Crystal	Symmetry	Case	Functional	Remark	Result
rhombohedral CuAl3(010) surface	R-3m	thickness t = 7.0 Å	DFT-PBEsol	-	average nearest-neighbor distance ⟨dNN⟩ 2.587 angstrom; geometric slab thickness excluding atomic radii 5.562 angstrom; shortest interatomic distance 2.468 angstrom
LiMnAs	P4/nmm	neutral Li-on-As antisite, 24-atom cell, from the pure elements	PET-OMat-S (machine-learned potential)	-	energy of formation 2.9 eV
trigonal CdHg2Se3	P3m1	neutral Hg antisite on the Se site (next to 4 Hg), pure-element reservoirs, 24-atom supercell	SevenNet-l3i5 (machine-learned potential)	-	energy of formation 1.1 eV
CdI2-type rhodium ditelluride(11-20) surface	-	thickness t = 9.8 Å	DFT (r2SCAN)	-	surface formation energy 0.8 J m⁻²
cubic B4P3N	P-43m	-	PET-OMAD-S (machine-learned potential)	-	formation energy per atom -0.3 eV per atom
tetragonal W3MoO12	P4mm	substitutional Ta impurity at the W site (site 3 of 3), site fraction 1/6	DFT-PBEsol	-	unit-cell parameter a 5.328 angstrom; lattice constant c 7.911 angstrom; doped-site bond distance d_avg, averaged over the 5 nearest neighbours 1.927 angstrom; relative variation of the volume per atom 0.954 %
Au (gold)	-	(111) surface slab, t ≈ 9 Å, outermost Au atoms replaced with Fe	revPBE	doubtful	density of states within about 0.2 eV of the Fermi energy 0.616 states/eV per atom
monoclinic MgV2O6 (magnesium metavanadate)	C2/m	neutral vanadium vacancy defect, pure-element reservoirs, 27-atom supercell	DFT (r2SCAN)	-	energy of formation 11.8 eV
L12 TaCo3(111) surface	-	thickness t = 4.1 Å	DFT-PBEsol	-	work function 4.9 eV
triclinic HfZrTi2N4	P-1	-	DFT (LDA)	-	density of states within about 0.4 eV of the Fermi energy 0.394 states/eV per atom
orthorhombic PtNiGeSi(100) surface	Pmn21	thickness t = 5.3 Å	DFT (r2SCAN)	doubtful: it includes the strain energy of another functional's geometry	surface formation energy 1.5 J m⁻²
CoCuSi2	-	(010) surface slab, thickness: approx. 11 Å, indexing: ordered cell	rev-vdW-DF2	-	density of states within about 0.2 eV of the Fermi energy 0.500 states/eV per atom
β-molybdenum disilicide(0001) surface	P6222	thickness t = 4.4 Å	DFT (LDA)	doubtful: it includes the strain energy of another functional's geometry	surface formation energy 2.5 J m⁻²
monoclinic MnCl2 (manganese chloride)	C2/m	substitutional Se impurity at the Cl site, site fraction 1/24	DFT (LDA)	-	net spin magnetization integrated over the cell 0.997 μB; largest atomic spin magnetic moment 4.355 μB
Pt2Mo-type VNi2	Immm	(001) surface, 7.4 Å film	DFT (r2SCAN)	doubtful: it includes the strain energy of another functional's geometry	surface formation energy 3.0 J m⁻²
TlSe-type thallium indium diselenide	-	substitutional Zn impurity at the In site, site fraction 1/8	DFT (r2SCAN)	-	substitution energy 1.0 eV